orthorhombic Fe3B (space group Pnma), (001) surface by r²SCAN => work function 4.4 eV
Ba2As2O7 (space group P-1) by HSE => calculated minimum direct band gap 5.62 eV, density 4.75 g/cm³, energy relative to the most stable decomposition products -20 meV atom⁻¹
Al5AsP4 (space group Cmc21) by HSEsol => calculated minimum direct band gap 2.79 eV, density 2.68 g/cm³, energy relative to the most stable decomposition products 6 meV atom⁻¹
InRe3N6 (space group P31) by r²SCAN => density 10.65 g/cm³, energy relative to the most stable decomposition products 5 meV atom⁻¹, cohesive energy E_c 5.53 eV atom⁻¹
AcCoSi (100) surface (space group P213), non-spin-polarized by r²SCAN => specific surface energy 1.4 J/m2
Sr5Ti7O19 (space group Pmma) by r²SCAN+U => density 4.90 g/cm³, energy relative to the most stable decomposition products 56 meV atom⁻¹
Pd3Pb3Bi4 (space group I422) by r²SCAN+rVV10 => E_f -0.2 eV atom⁻¹
CsAgCdS2 (space group Cccm) by r²SCAN+rVV10 => net magnetization 0.0 Bohr magnetons per atom
Ga7AlO12 (12-32) surface (space group R-3) by r²SCAN+rVV10 => specific surface energy 1.8 J/m2
ThZrO4 (space group P21) by r²SCAN => net magnetization 0.0 Bohr magnetons per atom
Al2Te3 (space group P42/mnm) by r²SCAN => net magnetization 0.0 Bohr magnetons per atom
FeW4(N3)23NF (space group P1) by HSE => calculated E_g 1.4 eV